First-principles data

1. the reaction CH3NCH2* → CH3NCH* + H* on Si-terminated NiSi2(111): r²SCAN+rVV10//rev-vdW-DF2 (remark: the same calculation in rev-vdW-DF2 missed its lab check) reaction barrier measured from the adsorbed reactant 0.91 eV, ETS relative to the gas-phase reactant -0.59 eV
2. CH₃C(CH₂)CH₃* decomposition to CH₃C(CH₂)CH₂* + H* over Mo/N-terminated β-Mo₂N(001): r²SCAN+rVV10//rev-vdW-DF2 (remark: the same calculation in rev-vdW-DF2 missed its lab check) reaction barrier measured from the adsorbed reactant 0.46 eV, ETS relative to the gas-phase reactant -1.23 eV
3. the reaction SiHOC(CH3)(CHC(CH3)(O))* → SiOC(CH3)(CHC(CH3)(O))* + H* on Si-terminated MnP-type RhSi(011) (axes b < a < c): RPBE//rev-vdW-DF2 reaction barrier measured from the adsorbed reactant 0.71 eV
4. the reaction H2* → 2 H* on Co/Si-terminated CoSi(100): optB88-vdW//rev-vdW-DF2 (remark: the same calculation in rev-vdW-DF2 missed its lab check) reaction barrier measured from the adsorbed reactant 0.46 eV, ETS relative to the gas-phase reactant -0.12 eV
5. the reaction CH2C* → CHC* + H* on Si-terminated HfSi(210) (axes b < c < a): r²SCAN+rVV10//rev-vdW-DF2 (remark: the same calculation in rev-vdW-DF2 missed its lab check) reaction barrier measured from the adsorbed reactant 1.11 eV
6. the reaction cyclo[CCHCHCH(O)CHCH]* → cyclo[CCCHCH(O)CHCH]* + H* on Ru(10-15): RPBE//rev-vdW-DF2 reaction barrier measured from the adsorbed reactant 0.88 eV
7. CH₂NCCH* dissociation to CHCNCH* + H* on the CoAl(110) surface exposing both Al and Co: RPBE//rev-vdW-DF2 reaction barrier measured from the adsorbed reactant 0.42 eV, ETS relative to the gas-phase reactant -1.81 eV
8. the reaction Al(N(CH3)2)2(Cp)* → Al(N(CH3)2)(Cp)* + N(CH3)2* on Al-terminated θ-CuAl2(001): optB88-vdW//rev-vdW-DF2 (remark: the same calculation in rev-vdW-DF2 missed its lab check) reaction barrier measured from the adsorbed reactant 0.64 eV, ETS relative to the gas-phase reactant -2.10 eV
9. CoH* dissociation to Co* and H* on the Co(0001) surface: r²SCAN+rVV10//rev-vdW-DF2 (remark: the same calculation in rev-vdW-DF2 missed its lab check; the saddle is mainly another motion than the bond's breaking) reaction barrier measured from the adsorbed reactant 0.11 eV
10. the reaction Rh(cod)(Cp)* → Rh(cyclo[CCHCHCHCH])(cod)* + H* on Rh(111) precovered with 1.3 (Cp) per nm², 1.57 nm² cell, cod: 1,5-cyclooctadiene: r²SCAN+rVV10//rev-vdW-DF2 (remark: the same calculation in rev-vdW-DF2 missed its lab check on clean surfaces' barriers; the slab's lower magnetic state isn't used) reaction barrier measured from the adsorbed reactant 0.34 eV, ΔΔE_TS (covered − clean, each vs. gas phase) 0.18 eV
11. NH* + * → H* + N* on Mo(110), with * a surface site: optB88-vdW//rev-vdW-DF2 (remark: the same calculation in rev-vdW-DF2 missed its lab check) reaction barrier measured from the adsorbed reactant 1.22 eV
12. C₂H₂(a) → CHC(a) + H(a) on the Cu(111) facet: rev-vdW-DF2 (remark: this method missed its lab check) reaction barrier measured from the adsorbed reactant 1.68 eV, ETS relative to the gas-phase reactant 0.21 eV
13. scission of surface-bound CCCC into surface-bound CCC and a carbon adatom on Ir(211): RPBE//rev-vdW-DF2 reaction barrier measured from the adsorbed reactant 1.18 eV
14. NiSi(010) surface step H₂O(ad) → OH(ad) + H(ad) (Ni/Si-terminated, cell edges b < a < c): rev-vdW-DF2 (remark: this method missed its lab check) reaction barrier measured from the adsorbed reactant 0.15 eV, ETS relative to the gas-phase reactant -0.45 eV
15. NH₃* dissociation to NH₂* + H* on the IrAl(110) surface exposing both Al and Ir: RPBE//rev-vdW-DF2 reaction barrier measured from the adsorbed reactant 1.09 eV, ETS relative to the gas-phase reactant 0.60 eV
16. reaction (EtCp)* → cyclo[C(CHCH3)CHCHCHCH]* + H* on Si-terminated IrSi(011) (axes b < a < c): r²SCAN+rVV10//rev-vdW-DF2 (remark: the same calculation in rev-vdW-DF2 missed its lab check) reaction barrier measured from the adsorbed reactant 0.31 eV